{"compound": "TiMo2S3Se3", "space_group": "Cm", "system": "sheet, 2 layers", "method": "rVV10", "remark": "doubtful", "E_vac − E_CBM [eV]": 5.77}
{"compound": "sodium indium bromide Na₄InBr₅", "system": "(100) slab, around 14 Å thick, {310} surface in the parent cubic setting, substitutional Li on the outermost Na sites", "method": "optB88-vdW", "E_vac − E_CBM [eV]": 2.37}
{"compound": "β-UCdO₄ (010) surface", "system": "thickness t = 7.1 Å", "method": "SOGGA", "E_vac − E_CBM [eV]": 4.62}
{"compound": "MgV₂O₂F₈", "space_group": "C2/m", "system": "isolated sheet, 1-layer-thick film", "method": "LDA", "E_vac − E_CBM [eV]": 6.58}
{"compound": "Ba₄SbBr₅ (110) surface", "space_group": "C2/m", "system": "thickness t = 4.7 Å", "method": "HSE12", "E_vac − E_CBM [eV]": 2.49}
{"compound": "mercury zinc telluride Hg₂Zn₃Te₅", "space_group": "I-4m2", "system": "(100) surface, thickness t = 8.8 Å", "method": "r2SCAN", "E_vac − E_CBM [eV]": 3.88}
{"compound": "In₂AlAs₂Sb (100) surface", "space_group": "I-4m2", "system": "thickness t = 10.8 Å", "method": "PBEsol+D3(BJ)", "E_vac − E_CBM [eV]": 4.18}
{"compound": "scandium bismuth selenide ScBiSe₃", "space_group": "P2₁/m", "system": "(010) surface, thickness t = 3.9 Å", "method": "HSE06", "E_vac − E_CBM [eV]": 3.75}
{"compound": "BaH2TeO2F4", "space_group": "Pmn21", "system": "(100) surface, 12.3 Å film", "method": "r2SCAN", "E_vac − E_CBM [eV]": 1.82}
{"compound": "silver aluminum sulfide AgAlS₂", "space_group": "Pna2₁", "system": "(100) surface, thickness t = 9.9 Å", "method": "optB88-vdW", "E_vac − E_CBM [eV]": 4.18}
{"compound": "InTaO4", "space_group": "Cmmm", "system": "(100) surface, 6.8 Å film", "method": "r2SCAN+D3(BJ)-ATM", "E_vac − E_CBM [eV]": 5.74}
{"compound": "La2ScInO6", "space_group": "P21/c", "system": "(010) surface, 11.3 Å film", "method": "MS1", "E_vac − E_CBM [eV]": 2.32}
{"compound": "potassium tantalum oxide KTaO₃", "space_group": "R-3", "system": "(11-20) surface, thickness t = 8.1 Å", "method": "HSE06", "E_vac − E_CBM [eV]": 1.61}
{"compound": "lead hafnium oxide PbHfO₃", "space_group": "P2₁/m", "system": "(010) surface, thickness t = 10.3 Å", "method": "HSEsol", "E_vac − E_CBM [eV]": 2.08}
{"compound": "barium vanadium oxide Ba₂V₂O₇", "space_group": "C2/m", "system": "(110) surface, thickness t = 6.2 Å", "method": "r2SCAN+rVV10", "E_vac − E_CBM [eV]": 1.99}
{"compound": "magnesium mercury zinc sulfide Mg₂HgZnS₄", "space_group": "P3m1", "system": "(11-20) surface, thickness t = 9.9 Å", "method": "HSEsol", "E_vac − E_CBM [eV]": 3.75}